Computed values

Task: estimate the ωB97M-V//ωB97X-D3(BJ) result for the gas-phase dissociation YCl2(NHMe)⁺ → YCl(NHMe) + Cl⁺ (remark: not checked against measurements).
Answer: dissociation energy at 0 K 10.12 eV

Task: estimate the r2SCAN ΔSCF on r2SCAN+rVV10 geometries result for a surface Si atom (bonded to 4 Ni and Si, and to F of the adsorbate; 0.1 Å above the adsorbate-free surface's top heavy atom) beside reacted BF3 (split into BF2 (on Si) and F (on Si)) on clean NiSi(010) surface (indexed in Pnma with b as the shortest axis) (at a coverage of 0.89/nm²) (remark: its lab check passed, but had no case like this; the thin slab distorts; the surface is metastable, as it has a lower form; other products may be lower).
Answer: core-level Si 2p3/2 binding energy (from the Fermi level, calibrated to one measured line) 100.04 eV, core-level Si 2p3/2 binding-energy shift (relative to the substrate's own line) 0.47 eV, initial-state part of the Si 2p3/2 shift (relative to the substrate's own line) 0.18 eV and final-state (screening) part of the Si 2p3/2 shift (relative to the substrate's own line) 0.29 eV

Task: estimate the GGA-PBEsol result for polar orthorhombic (Pca21) Hf0.5Zr0.5O2 with Si on 9.38% of the cation sites (stress-free, one quasi-random Zr15Hf14Si3O64 cell, single domain, axis 1 the long one and 3 along the polarization as counted from fluorite) (remark: not checked against measurements).
Answer: piezoelectric constant e31 -2.73 C/m², piezoelectric constant e32 -2.17 C/m², piezoelectric constant e15 -0.63 C/m² and piezoelectric constant e24 1.04 C/m²

Task: estimate the optB88-vdW//rev-vdW-DF2 result for the dissociation of adsorbed CH2C(CH)CH2 into adsorbed CH2C(C)CH2 and H on Ru(0001) (remark: the same calculation in rev-vdW-DF2 missed its lab check).
Answer: activation barrier from the adsorbed reactant 0.30 eV

Task: estimate the DFT-LDA result for antipolar orthorhombic (Pbca) HfO2 with Lu on 3.12% of the cation sites and Ta on 3.12% of the cation sites (stress-free, one quasi-random Hf30LuTaO64 cell) (remark: not checked against measurements).
Answer: shortest edge of the pseudocubic cell 4.950 Å, middle edge of the pseudocubic cell 5.003 Å and longest edge of the pseudocubic cell 5.178 Å

Q: What does HSE give for Cl_O in amorphous In-Ga-Zn-O (In:Ga:Zn = 1:2:1) (fourfold oxygen site, bonds before substitution 1.84 and 1.93 Å to Ga, 2.10 Å to In and 2.30 Å to Zn, εF at the CBM, ½Cl2 and ½O2 as references) (remark: a learned potential made the glass; not checked against measurements; one site in one model; the ion has left its site, so it's more like an interstitial near a neutral vacancy; includes a lasting rearrangement of the glass)?
A: The formation energy (charge -1) is 3.22 eV.

Task: estimate the ωB97M-V//ωB97X-D3(BJ) result for gaseous Mo(PF3)2⁻ (doublet, anion of: bis(trifluorophosphine)molybdenum).
Answer: electronic energy of the quartet relative to the doublet 0.36 eV

Q: What does LC-ωPBE-D3(BJ)/SMD//B3LYP-D4 give for Y–O bond cleavage by F⁻ in the yttrium silicate cluster model Y(OH)2(H2O)-OSi(OH)3 in aqueous solution (with 3 extra explicit water molecules and 1 M etchant, route where the new group first attaches to the metal) (remark: this method missed its lab check; rough, as its top isn't a saddle; the metal has fewer neighbors than in many solids, so may react far more easily than its film; the metal may hold too few waters; ωB97M-V's barriers on metals are below measured ones; forms with a further bridge, which can be much lower, were left out)?
A: The Gibbs energy barrier at 25 °C (largest rise from the reactants or any minimum reached first) is 36.1 kJ/mol and the log10 of the Eyring rate per bond in s⁻¹ (25 °C, 1 mol/L of etchant) is 6.5.

Q: What does DD-PBE0 on HSE06 geometries give for Ti_Hf in monoclinic HfO2 (charge -1, spin 1/2, about C1 symmetry, nucleus: Ti with 7 O at 2.03 to 2.32 Å, part of the defect and with the most spin) (remark: transition-metal guests' couplings missed their lab check; much of the isotropic part may be the PAW potential's error; the orbital term is left out, and may be large)?
A: The isotropic ⁴⁷Ti hyperfine coupling a is 42.4 MHz.

Task: estimate the ωB97X-D3(BJ) result for gaseous WO2H⁺ (singlet, cation of: hydridodioxotungsten).
Answer: zero-point energy 0.381 eV

Q: What does r²SCAN give for an O atom (bonded to 1 In and 2 Ga; 2.93 Å from the defect) at an O vacancy holding two H (charge +2; as one H on metal and a hydroxyl; the missing O was bonded to 3 In; nearest metals In at 2.0 Å, In at 2.1 Å, In at 2.3 Å, Zn at 3.1 Å and In at 3.2 Å) in amorphous InGaZnO4 (remark: not checked against measurements; a learned potential made the glass; without the cell's charged background, about 0.2 eV higher per unit of positive charge; with the core hole its sign may differ)?
A: The initial-state O 1s binding-energy shift (relative to its element's mean in the defect-free film) is 0.58 eV and the initial-state O 1s binding-energy shift (relative to the same atom without the defect) is 0.09 eV.

Task: estimate the vdW-DF2 result for AlMe2Cl adsorbed on the bare Re(0001) surface (coverage 0.95 per nm², reacted: split into AlC2H6 (on Re) and Cl (on Re), 1 Al-Cl bond opened) (remark: the same calculation in r2SCAN+rVV10 missed its lab check; counts from the monomer, though the vapour can be largely dimers; other products may be lower).
Answer: reactive adsorption energy from the gas (negative if exothermic) -0.87 eV

Q: What does rev-vdW-DF2 give for the reaction Ti(N(CH3)2)2(Cp)* → Ti(N(CH3)2)2* + (Cp)* on Si-terminated C54-TiSi2(111) (remark: the barrier may be too low, as DFT didn't follow the whole path; DFT didn't follow the whole path)?
A: The Ti-C distance in the transition state (breaking bond) is 2.85 Å, the magnitude of the transition state's imaginary frequency (rigid slab) is 57 cm-1, the net Bader charge on the adsorbate in the transition state is -0.27 e and the zero-point correction to the forward barrier is -0.10 eV.

Q: What does ωB97M-V//PBE0-D3(BJ) give for the gas-phase reaction BH2(NEt2) → BH3 + EtN=CHMe (remark: not checked against measurements)?
A: The reaction enthalpy at 298 K is 236.6 kJ/mol, the Gibbs energy of reaction at 298 K and 1 bar is 188 kJ/mol, the Gibbs energy of reaction at 500 K and 1 bar is 153 kJ/mol and the Gibbs energy of reaction at 700 K and 1 bar is 119 kJ/mol.

Q: What does HSE06 on r2SCAN+rVV10 geometries give for a 4-layer stack of InSe in AbbA CaaC AccA CaaC stacking (stacking notation starts at the bottom, capitals mark anions) (remark: not checked against measurements)?
A: The calculated band gap is 1.53 eV.

Task: estimate the HSE06-D3//r2SCAN+rVV10 result for HfCl4 adsorbed on AlN(0001) with OH on 3/4 of the top Al atoms and H2O on the remaining 1/4 (molecular adsorption, coverage 1.00 nm⁻²) (remark: not checked against measurements; the slab has an unscreened polarization field; the surface is metastable, as it has a lower form; at best metastable, as a reacted form is lower in r2SCAN+rVV10; a bond of the surface opens).
Answer: adsorption energy (negative if bound) -2.40 eV

Task: estimate the rev-vdW-DF2 result for the dissociation of adsorbed CHCHCHCO into adsorbed CHCHCHC and O on Cu(111) (remark: not checked against measurements).
Answer: reaction energy (each species adsorbed separately) 0.66 eV

Q: What does r2SCAN+rVV10 give for TaF5 on Si(111) terminated by one H atom per surface Si atom (molecular adsorption, coverage 0.87 nm⁻²)?
A: The net Bader charge on the adsorbate is -0.12 e and the vacuum level shift on adsorption is 0.38 eV.

Task: estimate the scalar-relativistic MP2 result for a neutral Y atom interacting with a neutral Tl atom in vacuum (lowest-energy state found, with respect to the isolated atoms) (remark: not checked against measurements).
Answer: interaction energy (1 Å apart) 277.1 eV

Q: What does ωB97X-D3(BJ) give for gaseous SiH3(CH2SiMe3)⁺ (doublet, cation of: (trimethylsilylmethyl)silane)?
A: The largest H-Si-H angle (at the central atom) is 114 degrees.

Task: estimate the r2SCAN+rVV10 result for the reaction Ga(CH3)3(g) → Ga(CH3)2* + CH3* (dissociative adsorption; Ga(CH3)2 goes to the As atom and CH3 to the Ga atom) at two bonded surface atoms (bare Ga and bare As) on adsorbate-free GaAs(110) (surface supercell of 1.35 nm²) (remark: not checked against measurements).
Answer: reaction energy (from the separated reactants to the product) -1.41 eV

Task: estimate the HSE result for Rh on C's site in 3C-SiC (F-43m) (charge +1) (remark: from a small supercell, whose images affect the defect strongly).
Answer: distance from Rh to Si (the 4 nearest Si) 2.17 Å and stretching force constant between Rh and Si (the 4 nearest Si) 17.6 eV/Å²

Task: estimate the harmonic transition-state theory on rev-vdW-DF2 result for the surface reaction NH3_ads + Br_ads → NH2_ads + HBr_ads on Al-terminated Al3Ta(110) (remark: this method missed its lab check on barriers).
Answer: log10 of the backward rate constant in s⁻¹ (300 °C, per site at unit coverages) 9.4

Q: What does GGA-PBEsol give for layered hexagonal AlN co-doped with 16.7 cat% Mg and 8.33 cat% Ta, held flat (epitaxially strained to the (0001) plane of the wurtzite phase at -2% biaxial strain, single Al36Mg8Ta4N48 SQS) (remark: not checked against measurements)?
A: The lattice constant a is 3.125 Å and the lattice constant c is 4.537 Å.

Task: estimate the r2SCAN+rVV10 result for a Si DB backed by three C atoms near the 4H-SiC(0001)/Al2O3 interface (0.8 Å into the 4H-SiC from interface 1, the Si face, (0001), of 4H-SiC against Al2O3, total charge 0, reaction: Si• + H2O → Si-OH + H) (remark: one path at one site in one model; an end point may not be fully relaxed; not checked against measurements).
Answer: energy of the initial state relative to the neutral dangling bond alone and H2O in the gas -0.42 eV

Task: estimate the optB88-vdW//rev-vdW-DF2 result for H transfer from EtCp* to the Ni(111) surface to form cyclo[C(CHCH3)CHCHCHCH]* and H* (remark: not checked against measurements).
Answer: reaction energy (each species adsorbed separately) -0.25 eV

Q: What does HSE give for (O2)_i in amorphous In–Ga–Zn–O (In:Ga:Zn = 2:3:1) (adjacent to a void, where the charge 0 state is a triplet O2 molecule with no metal bound to either O, Fermi energy at the conduction band edge, relative to gaseous O2) (remark: a learned potential made the glass; not checked against measurements, and a related check on crystals missed; without dispersion; one site in one model)?
A: The formation energy (charge 0) is 1.30 eV, the formation energy (charge -1) is 0.70 eV and the formation energy (charge -2) is 0.04 eV.

Q: What does r²SCAN give for an O atom (bonded to 3 In and 1 Zn; 3.51 Å from the defect) at interstitial H (charge -1; as a hydroxyl; nearest metals Zn at 2.3 Å, In at 2.5 Å, In at 2.6 Å, In at 2.8 Å and In at 2.8 Å) in amorphous InZnO_x (In/Zn = 1/1) (remark: such values missed their lab check; a learned potential made the glass; metals trap two of the electrons, and in HSE06 such forms are almost never as stable as charge +1; includes a lasting rearrangement of the glass)?
A: The quadrupole coupling C_Q of ¹⁷O is 2.01 MHz and the field-gradient asymmetry η is 0.49.

Task: estimate the r2SCAN+rVV10 result for a surface O atom (bonded to 2 Al, and to Al of the adsorbate; level with the adsorbate-free surface's top heavy atom) beside the adsorbed product of the step O-AlCl2* + H2O → O-AlCl(OH)* + HCl (earlier: AlCl3 monomer binds at O-H and loses Cl as HCl) on hydroxylated α-Al2O3(0001), with 15.3 bridging OH per nm² (coverage 0.73 per nm²) (remark: the product may have lower forms).
Answer: shortest bond length O-Al 1.78 Å, longest bond length O-Al 1.87 Å and bond length O-Al (to the adsorbate) 1.73 Å

Task: estimate the ωB97X-D3(BJ) result for gaseous ZrF2(NH2)⁻ (singlet, anion of: amidodifluorozirconium).
Answer: Zr-F distance (center to ligand) 1.953 Å, Zr-N distance 2.067 Å, F-Zr-F angle 123 degrees, smallest F-Zr-N angle 118 degrees and largest F-Zr-N angle 119 degrees

Task: estimate the rev-vdW-DF2//r2SCAN+rVV10 result for an inhibitor layer of benzenethiol (bound by PhSH → C6H5S* + ½ H2) on clean (100)-oriented TiN surface (supercell area of 1.78 nm²) (remark: r2SCAN+rVV10 missed its lab check on layers' densities and losses).
Answer: saturation coverage (until sites run out or further molecules gain over 1.1 eV less than the first) 3.4 molecules per nm²

Q: What does r²SCAN give for polar Pca2₁ ZrO2 with cation-site Sc and anion-site F fractions of 6.25% and 3.12% respectively (zero external stress, one Zr30Sc2O62F2 SQS supercell, one domain, index 1 for the long axis and 3 for the polar axis, pointing along P relative to fluorite) (remark: not checked against measurements)?
A: The elastic constant C11 is 349 GPa, the elastic constant C22 is 379 GPa, the elastic constant C33 is 376 GPa, the elastic constant C23 is 125 GPa, the elastic constant C13 is 99 GPa and the elastic constant C12 is 133 GPa.